Formula; Space group; Theory; Self-trapping energy of the hole polaron [eV]; Hole polaron level above the VBM [eV]
GaNaO2; Pna21; r2SCAN; 0.68; 1.85